Compound, System, Method, Remark, "Vertical transition level relative to the valence band maximum of In0.5Ga0.5As, q = -2 → -3 [eV]", "E(q = -3, geometry of q = -2) − E(q = -3, relaxed geometry) [eV]", "Vertical transition level relative to the valence band maximum of In0.5Ga0.5As, q = -3 → -2 [eV]", "E(q = -2, geometry of q = -3) − E(q = -2, relaxed geometry) [eV]", ΔQ (-2/-3) [amu^½ Å]
V_As centre in the near-interface region of Al2O3 on cation-terminated In0.5Ga0.5As(001), "7.9 Å deep in In0.5Ga0.5As from its bottom cation-terminated (001) interface with Al2O3 (interface 2), site with 2 Ga and 2 In nearest neighbors", HSE06, one site in one model; one charge is only metastable; the defect moves or rebonds away from this site; includes a wider rearrangement of the stack; not converged with the cell's size; this method missed its lab check, 1.19, 0.21, 0.78, 0.21, 5.0